First-principles data

compound, space group, case, theory, atomic volume [Å3/atom]
TlCsF3, "Fm-3m, no. 225", -1.6% biaxial strain in the (110) plane, GGA-PBE, 22.7